Calculated properties

HSE06 hybrid DFT gives Y₄CrOS₆ in #31 an electronic permittivity of 6.58, a refractive index of 2.57, a birefringence of 0.059, a reflectance below the gap of 0.193 and an electronic polarisability of 36.2 Å³ per formula unit.
r2SCAN meta-GGA gives Bi₂Si₃O₉ in #176 an electronic permittivity of 3.39, an ionic permittivity of 6.43, a refractive index of 1.84, a birefringence of 0.054, a reflectance below the gap of 0.088 and an electronic polarisability of 20.4 Å³ per formula unit.
r2SCAN and r2SCAN+rVV10 gives Ba8Bi4H2O in I4/mmm (remark: has imaginary modes) an electronic permittivity of 8.91, a refractive index of 2.98, a birefringence of 0.110, a reflectance below the gap of 0.248, an electronic polarisability of 90.3 Å³ per formula unit and a highest polar longitudinal frequency of 870 cm-1.
r2SCAN meta-GGA predicts that Cs₂S₂O₃·H₂O in #12 has an electronic permittivity of 2.72, an ionic permittivity of 3.68, a refractive index of 1.65, a birefringence of 0.077, a reflectance below the gap of 0.060 and an electronic polarisability of 16.0 Å³ per formula unit.
r2SCAN meta-GGA predicts that AgBiF₄ in #123 has an electronic permittivity of 3.14, an ionic permittivity of 49.8, a refractive index of 1.77, a birefringence of 0.055, a reflectance below the gap of 0.078 and an electronic polarisability of 9.06 Å³ per formula unit.
HSE06 hybrid DFT predicts that Sr₇Mn₄O₁₃ in #14 has an electronic permittivity of 4.01, a refractive index of 2.00, a birefringence of 0.115, a reflectance below the gap of 0.111 and an electronic polarisability of 40.4 Å³ per formula unit.
HSE06 hybrid DFT predicts that SrPd₂S₄ in #11 has an electronic permittivity of 7.84, a refractive index of 2.80, a birefringence of 0.275, a reflectance below the gap of 0.224 and an electronic polarisability of 24.7 Å³ per formula unit.
HSE06 hybrid DFT predicts that PbYCuS₃ in #62 has an electronic permittivity of 7.91, a refractive index of 2.81, a birefringence of 0.121, a reflectance below the gap of 0.226 and an electronic polarisability of 21.8 Å³ per formula unit.
r2SCAN meta-GGA gives CuNbS₃ in #62 an electronic permittivity of 12.4, an ionic permittivity of 14.3, a refractive index of 3.52, a birefringence of 1.324, a reflectance below the gap of 0.311 and an electronic polarisability of 18.9 Å³ per formula unit.
HSE06 hybrid DFT gives CoFeP₄O₁₂ in #15 an electronic permittivity of 2.67, a refractive index of 1.63, a birefringence of 0.017, a reflectance below the gap of 0.058 and an electronic polarisability of 18.5 Å³ per formula unit.
HSE06 hybrid DFT predicts that Ba3ZrF10 in Cmcm has an electronic permittivity of 2.37, a refractive index of 1.54, a birefringence of 0.026, a reflectance below the gap of 0.045 and an electronic polarisability of 16.7 Å³ per formula unit.
r2SCAN and r2SCAN+rVV10 predicts that sulvanite Cu3NbTe4 in P-43m has an electronic permittivity of 9.43, an ionic permittivity of 0.36, a refractive index of 3.07, a birefringence of 0.000, a reflectance below the gap of 0.259 and an electronic polarisability of 36.3 Å³ per formula unit.